crystal & symmetry & functional & net magnetic moment μ [μB per atom] \\
\hline
Hf$_{4}$N$_{3}$ (hafnium nitride) & R$\bar{3}$m, rhombohedral & r2SCAN & 0.00 \\